First-principles data

Crystal, Method, Remark, n-SBH [eV], p-SBH [eV]
TaS₂–1L-MoSi₂N₄ interface, r²SCAN+rVV10 with HSE06 band edges, "this method failed a lab check: a barrier's change between two contacts, against spectra", 1.97, 0.408